Simulation summary

GaSe (space group P63/mmc) (starting from the NiAs-type structure) was studied in PBE+D3(BJ), where its near-Fermi-level density of states (DOS, window half-width ≈ 0.2 eV) equals 0.287 states/eV per atom, its mean Fermi velocity ⟨vF⟩ equals 8.297 10⁵ m/s and its total energy with respect to the P-6m2 structure equals 173.4 meV per atom. V4NbN5 (space group R-3m) was studied in GGA-PBE, where its near-Fermi-level density of states (DOS, window half-width ≈ 0.2 eV) equals 0.756 states/eV per atom. A sheet of TiSnSe2Te2 was studied in GGA-PBEsol, where its near-Fermi-level density of states (DOS, window half-width ≈ 0.2 eV) equals 0.421 states/eV per atom. Within GGA-PBE, Pd (space group Fd-3m) is found to have a near-Fermi-level density of states (DOS, window half-width ≈ 0.2 eV) of 1.526 states/eV per atom, a Hill shear modulus of 51.10 GPa, an aggregate Young's modulus Y (VRH) of 137.6 GPa, an elastic constant C11 of 196.5 GPa, an elastic constant C12 of 125.4 GPa and an elastic constant C44 of 65.16 GPa. Measurements on Pd (Fm-3m) find a shear modulus of 43 GPa (polycrystal) and a Young's modulus of 112 GPa.